Simulation summary

Q: What does DFT-r2SCAN give for MnCo2Ni5 [Fmm2]?
A: The ⟨V_Bader⟩(Mn) is 10.0 Å3, the ⟨V_Bader⟩(Co) is 10.8 Å3 and the ⟨V_Bader⟩(Ni) is 11.2 Å3.

Task: estimate the DFT-r2SCAN result for Pt₅MgScSi₂ [P4/mmm, No. 123].
Answer: atomic volume 15.8 Å^3/atom

Q: What does r2SCAN with spin–orbit coupling give for Li2Be2S3 [C2/c]?
A: The hole-band spin splitting is 0.00 meV, the spin-splitting coefficient αVB is 0.00 eV Å, the conduction-band spin splitting is 0.00 meV and the conduction-band spin-splitting coefficient α is 0.00 eV Å.

Q: What does r2SCAN shifted to the HSE06 gap with spin–orbit coupling give for Pa₂SrCs₂O₇ [I4/mmm, No. 139]?
A: The n(E ⊥ c) at 589 nm is 1.88 and the refractive index nc at 589 nm is 1.94.

Q: What does r2SCAN+rVV10 shifted to the HSE06 gap give for TaHPo2 [R3m]?
A: The refractive index in the long-wavelength limit is 3.71, the electronic dielectric constant is 13.8, the index of refraction at 589 nm is 4.62, the long-wavelength Δn is 0.286, the Δn at 589 nm is 0.426 and the E_onset (direct absorption, α = 1/μm) is 1.89 eV.

Task: estimate the DFT-r2SCAN result for Pt₂Fe [Cmcm, No. 63].
Answer: absorptive part of the interband relative permittivity at 0.5 eV 52, absorptive part of the interband relative permittivity at 0.75 eV 48, absorptive part of the interband relative permittivity at 1 eV 47, absorptive part of the interband relative permittivity at 1.25 eV 40, absorptive part of the interband relative permittivity at 1.5 eV 38 and absorptive part of the interband relative permittivity at 2 eV 30

Q: What does DFT-r2SCAN give for Zn₂LaGe₂ [I4/mmm, No. 139]?
A: The real part of the dielectric function at 633 nm is -7.4 and the ε″(633 nm) is 22.

Q: What does DFT-r2SCAN give for Rh₃Co₂Ca₂B₄ [Fmmm, No. 69]?
A: The 44 component of the elastic stiffness tensor in Voigt notation is 84.9 GPa, the 55 component of the elastic stiffness tensor in Voigt notation is 101 GPa and the 66 component of the elastic stiffness tensor in Voigt notation is 85.2 GPa.

Q: What does DFT-r2SCAN give for Al₂CoHf [Cmcm, No. 63]?
A: The L* (CIELAB colour) is 78, the CIE a* is 1, the b* coordinate in CIELAB colour space is 2 and the colour coordinate C* (CIELAB) is 2.

Q: What does DFT-r2SCAN give for AlPt₄Y [Cmmm, No. 65]?
A: The N(EF) with SOC is 0.31 per eV per atom and the cohesive energy with SOC is 5.75 eV atom⁻¹.

Task: estimate the DFT-r2SCAN result for PdCoLiO₄ [Imma, No. 74].
Answer: non-SOC r2SCAN band gap 0.90 eV

Q: What does r2SCAN+U give for Rb₃CeB₂O₆ [P-3m1, No. 164]?
A: The formation energy from the elements is -2.70 eV atom⁻¹.

Task: estimate the r2SCAN shifted to the HSE06 gap result for NaLiTiN2 [C2/m].
Answer: E_onset (direct absorption, α = 1/μm) 3.32 eV, calculated absorption onset energy minus bandgap 0.30 eV, E_onset (direct absorption, α = 10/μm) 3.41 eV, linear absorption coefficient (direct transitions, 589 nm) 0.00 per μm and η_max of an ideal 0.5 μm thick solar cell (direct transitions only) 2.0 %

Q: What does DFT-HSE06 give for dehydrated K-natrolite (Al₂K₂Si₃O₁₀)?
A: The calculated minimum direct band gap is 6.54 eV and the calculated band gap with SOC is 6.54 eV.

Q: What does r2SCAN+rVV10 give for C₁₅H₁₀BrClO₃S [P-1, No. 2]?
A: The electric field gradient Vzz at S is 1.37 ×10²¹ V/m², the η of the EFG at S is 0.13, the modulus of the sulfur nuclear quadrupole coupling e²Qq/h is 2.29 MHz, the highest nuclear quadrupole resonance frequency of sulfur is 1.15 MHz, the electric field gradient Vzz at Br is 75.9 ×10²¹ V/m² and the η of the EFG at Br is 0.08.

Task: estimate the DFT-r2SCAN result for TaNb2Zn [P4mm].
Answer: L* (CIELAB colour) 81, CIE a* 1, b* coordinate in CIELAB colour space 4 and colour coordinate C* (CIELAB) 4